Within HSE06 hybrid DFT, Mg2Pd3Sb in P-3m1, No. 164 (+1.2% equibiaxial strain in (0001)) (remark: without LO-TO splitting) is found to have a top optical phonon of 257 cm⁻¹. Within r2SCAN meta-GGA, Cd2AsI in I-42d, No. 122 (at 3 GPa) (remark: without LO-TO splitting) is found to have a top optical phonon of 266 cm⁻¹.